Computed values

HgTeF6 [P-31c]
functional: r²SCAN
energy above hull: 111 meV/atom
cohesive energy: 2.89 eV/atom
density: 5.46 g/cm³
formation energy with spin-orbit coupling: -1.869 eV/atom

Fr3Sr2F7 [I4/mmm]
functional: r²SCAN shifted to the HSE06 gap
onset of direct absorption at 1 per μm: 7.47 eV
calculated onset above band gap: 0.20 eV
onset of direct absorption at 10 per μm: 8.85 eV
direct absorption at 589 nm: 0.00 per μm
efficiency of an ideal solar cell 0.5 μm thick by direct absorption: 0.0 %